[DFT-PBEsol] TiN (Fm-3m), [11-2]-oriented open step on the nitrogen-terminated (111) face, (7 11 9) vicinal, terrace width 13.4 Å, one-layer-high step, no reconstruction, 2nd most stable edge termination in PBEsol at μ midway between the elemental limits, lowest-CN atom N (CN = 2), stoichiometric, 5-coordinated Ti (cutoff 2.53 Å): outward relaxation perpendicular to the vicinal surface relative to the bulk-terminated position = 0.12 Å, average relative bond-length change Δd/d_bulk = -1.7 %, centre of the occupied d band (εd − EF) = -3.13 eV
[DFT-PBEsol] W (Im-3m), step running along the [010] direction on the (100) facet, unreconstructed monolayer-high step modeled by a (901) vicinal slab with 14.2 Å terraces, at the W site having 8 neighbors within a radius of 3.28 Å: outward relaxation perpendicular to the vicinal surface relative to the bulk-terminated position = -0.20 Å, average relative bond-length change Δd/d_bulk = -3.0 %, centre of the occupied d band (εd − EF) = -2.17 eV
[DFT-r2SCAN] PtSi (Pnma), (101) slab, MnP-type structure (b < a < c), 16.3 Å slab relaxed in a 1×1 cell, cleaved between atomic planes 0.78 Å apart, Si-terminated on both sides, outermost Si atom (remark: in r2SCAN the structure is unstable, or nearly so, even before it's strained): outward displacement from the ideal bulk position = -0.29 Å, lateral displacement relative to the bulk-terminated position = 1.88 Å, net Bader charge = 0.72 e, d_min(Si-Pt) = 2.484 Å
[DFT-PBEsol] Ni (Fm-3m), non-close-packed step running along [11-2] on the (111) surface, unreconstructed monolayer-high step modeled by a (465) vicinal slab with 12.2 Å terraces, at the Ni site having 8 neighbors within a radius of 2.94 Å: outward relaxation perpendicular to the vicinal surface relative to the bulk-terminated position = -0.08 Å, average relative bond-length change Δd/d_bulk = -1.2 %, centre of the occupied d band (εd − EF) = -1.78 eV, on-site magnetic moment m = 0.72 μB
[DFT-r2SCAN] BaTiO3 (P4mm), (101) surface, tetragonal perovskite structure, 17.2 Å slab, relaxed in the 1×1 cell, cut between atomic planes 0.05 Å apart, with O outermost on both sides, on one of the slab's two faces, for the outermost O atom (remark: in r2SCAN the structure is unstable, or nearly so, even before it's strained; may depend on the slab's thickness): lowest of the 2 distinct outward atomic displacements from the truncated-bulk position = -0.35 Å, Δz relative to the bulk site, outward positive, highest of 2 distinct values = -0.18 Å, in-plane displacement from the bulk position, smallest of 2 distinct values = 0.11 Å, lateral displacement from the bulk site, the higher of its 2 distinct values = 0.30 Å, net Bader charge = -1.15 e, nearest-neighbor O–Ti distance (smaller of 2 distinct values) = 1.732 Å
[DFT-r2SCAN] SrTiO3 (Pm-3m), (111) surface, cubic perovskite structure, 15.8 Å slab, relaxed in the 1×1 cell, a cut that shares one atomic plane's atoms between the two sides, with O outermost on one side and Sr and O on the other, on the side cut with O outermost, for the Ti atom 1.11 Å below the outermost atom (remark: in r2SCAN the structure is unstable, or nearly so, even before it's strained; may depend on the slab's thickness): outward displacement from the ideal bulk position = -0.23 Å, lateral displacement relative to the bulk-terminated position = 0.08 Å, net Bader charge = 2.12 e, d_min(Ti-O) = 1.686 Å
[DFT-r2SCAN] AlFe (Pm-3m), (211) slab, Al-terminated side of a relaxed 16.2 Å, 1×1 slab whose other side ends in Fe, cut splitting one plane between the faces, Al at 2.33 Å depth below the outermost atom (remark: a lower, probably false magnetic state was set aside): outward displacement from the ideal bulk position = -0.07 Å, lateral displacement relative to the bulk-terminated position = 0.11 Å, net Bader charge = 1.84 e, d_min(Al-Fe) = 2.362 Å
[DFT-r2SCAN] TiPt3 (Pm-3m), (100) slab, L1_2 structure, 15.7 Å slab relaxed in a 1×1 surface cell, cleaved between planes 1.96 Å apart, Pt+Ti terminated on one side and Pt on the other, Pt-terminated side, topmost Pt atom: outward displacement from the ideal bulk position = -0.11 Å, lateral displacement relative to the bulk-terminated position = 0.00 Å, net Bader charge = -0.39 e, d_min(Pt-Ti) = 2.607 Å
[DFT-r2SCAN] Bi (R-3m), (10-11) slab, A7 structure, 18.7 Å slab, relaxed in the 1×1 cell, cut between atomic planes 2.01 Å apart, for the outermost Bi atom (remark: may depend on the slab's thickness): outward displacement from the ideal bulk position = 0.27 Å, lateral displacement relative to the bulk-terminated position = 0.56 Å, net Bader charge = -0.02 e, shortest Bi-Bi interatomic distance = 3.064 Å
[DFT-r2SCAN] LiTaO3 (R3c), (01-12) surface, LiNbO3-type structure, 18.7 Å slab, relaxed in the 1×1 cell, cut between atomic planes 1.03 Å apart, with Li outermost on one side and O on the other, on the side cut with Li outermost, for the O atom 1.61 Å below the outermost atom (remark: may depend on the slab's thickness): outward displacement from the ideal bulk position = 0.09 Å, lateral displacement relative to the bulk-terminated position = 0.04 Å, net Bader charge = -1.32 e, d_min(O-Ta) = 1.924 Å
[DFT-PBEsol] CoSi2, non-close-packed step running along [11-2] on the (111) surface, fluorite structure, unreconstructed, Si-Co-Si trilayer-terminated terraces, single-layer step, vicinal (597) surface, terrace width 13.2 Å, most stable edge termination in PBEsol at mid-range chemical potentials, lowest-coordinated atom 5-fold Si, 1 excess Si per period relative to bulk and terraces, for the 6-fold coordinated Co atom (cutoff 2.76 Å): outward relaxation perpendicular to the vicinal surface relative to the bulk-terminated position = -0.07 Å, average relative bond-length change Δd/d_bulk = -1.6 %, centre of the occupied d band (εd − EF) = -2.08 eV
[DFT-PBEsol] Rh (Fm-3m), step along [1-12] on the (110) surface, unreconstructed, one layer high, from the vicinal (5 3 -1) surface with terraces 4.4 Å wide, for the Rh atom with 6 neighbours within 3.20 Å: outward relaxation perpendicular to the vicinal surface relative to the bulk-terminated position = -0.16 Å, average relative bond-length change Δd/d_bulk = -2.9 %, centre of the occupied d band (εd − EF) = -2.22 eV
[DFT-PBEsol] Ir (Fm-3m), step-edge kink (close-packed B step with triangular microfacets) on the (111) facet, averaged over iridium atoms having 7 neighbors within a 3.25 Å radius, from high-index (17 19 9) without reconstruction, 12.2 Å between kinks, terraces of width 7.8 Å: outward relaxation perpendicular to the vicinal surface relative to the bulk-terminated position = -0.14 Å, average relative bond-length change Δd/d_bulk = -2.4 %, centre of the occupied d band (εd − EF) = -2.94 eV
[DFT-PBEsol] NiSi2, non-close-packed step running along [11-2] on the (111) surface, bulk-terminated fluorite, vicinal (375) with 9.5 Å wide terraces capped by a full Si-Ni-Si triple layer, one-triple-layer-high step, step termination ranked third by PBEsol energy with chemical potentials midway between their limits, lowest-coordinated atom 4-fold Ni, Si-poor by 1 atom per step repeat, mean over Ni sites with 7 neighbours inside 2.80 Å: outward relaxation perpendicular to the vicinal surface relative to the bulk-terminated position = -0.05 Å, average relative bond-length change Δd/d_bulk = -0.8 %, centre of the occupied d band (εd − EF) = -3.24 eV
[DFT-r2SCAN] Al3Zr (I4/mmm), (001) slab, D023 structure, 17.2 Å slab, relaxed in the 1×1 cell, cut between atomic planes 2.14 Å apart, with 1 Al per cell outermost on one side and 2 Al per cell on the other, on the side cut with 2 Al per cell outermost, for the outermost Al atom (remark: r2SCAN probably overstates the clean faces' magnetism): outward displacement from the ideal bulk position = -0.11 Å, lateral displacement relative to the bulk-terminated position = 0.00 Å, net Bader charge = -0.10 e, shortest Al-Al interatomic distance = 2.828 Å, on-site magnetic moment m = 0.01 μB
[DFT-r2SCAN] CdS (F-43m), (111) slab, slab thickness 20.4 Å, surface cell 1×1, ions relaxed, plane spacing d = 2.54 Å at the cut, as-cut terminations Cd and S, Cd side, S atom at depth 0.59 Å (outermost atom at 0) (remark: may depend on the slab's thickness): outward displacement from the ideal bulk position = 0.11 Å, lateral displacement relative to the bulk-terminated position = 0.01 Å, net Bader charge = -0.90 e, d_min(S-Cd) = 2.47 Å
[DFT-r2SCAN] AlNi (Pm-3m), (210) slab, 15.4 Å slab cleaved between layers 0.64 Å apart to expose Ni and Al on opposite faces, positions optimized in the 1×1 cell, uppermost nickel atom of the nickel face (remark: r2SCAN probably overstates the clean faces' magnetism): outward displacement from the ideal bulk position = -0.16 Å, lateral displacement relative to the bulk-terminated position = 0.02 Å, net Bader charge = -1.27 e, d_min(Ni-Al) = 2.353 Å
[DFT-r2SCAN] TiSi (Pnma), (001) surface, FeB-type structure, axes b < c < a, 20.0 Å slab, relaxed in the 1×1 cell, cut between atomic planes 1.28 Å apart, with Ti outermost on both sides, for the Ti atom 0.10 Å below the outermost atom: outward displacement from the ideal bulk position = -0.17 Å, lateral displacement relative to the bulk-terminated position = 0.24 Å, net Bader charge = 1.18 e, d_min(Ti-Si) = 2.479 Å
[DFT-r2SCAN] AlTi2N (P63/mmc), (0001) slab, MAX-phase structure, 27.2 Å slab, relaxed in the 1×1 cell, cut between atomic planes 2.24 Å apart, with Ti outermost on one side and Al on the other, on the side cut with Al outermost, for the Ti atom 2.22 Å below the outermost atom (remark: r2SCAN probably overstates the clean faces' magnetism): outward displacement from the ideal bulk position = 0.00 Å, lateral displacement relative to the bulk-terminated position = 0.00 Å, net Bader charge = 1.33 e, d_min(Ti-N) = 2.085 Å, on-site magnetic moment m = 0.00 μB
[DFT-r2SCAN] NiGa (Pm-3m), (100) surface, 17.3 Å slab, relaxed in the 1×1 cell, cut between atomic planes 1.44 Å apart, with Ga outermost on one side and Ni on the other, on the side cut with Ni outermost, for the outermost Ni atom (remark: r2SCAN probably overstates the clean faces' magnetism): outward displacement from the ideal bulk position = -0.15 Å, lateral displacement relative to the bulk-terminated position = 0.00 Å, net Bader charge = -0.20 e, d_min(Ni-Ga) = 2.379 Å
[DFT-r2SCAN] IrSi (Pnma), (101) surface, MnP-type structure, axes b < a < c, 16.6 Å slab, relaxed in the 1×1 cell, cut between atomic planes 0.98 Å apart, with Si outermost on both sides, for the Si atom 0.17 Å below the outermost atom: outward displacement from the ideal bulk position = -0.08 Å, lateral displacement relative to the bulk-terminated position = 0.06 Å, net Bader charge = 1.04 e, d_min(Si-Ir) = 2.39 Å